DFT results

r²SCAN gives the N-S pair (NP–SP) in zinc-blende InP (q = +1) a mean Bader charge on 3 P atoms at 5.4 Å from the defect centre of -0.83 e.